Simulation summary

LaGa2(0001)/AlN(11-20) by r2SCAN+rVV10 (remark: this method failed a lab check: work of separation) → interface separation energy 1.93 J/m2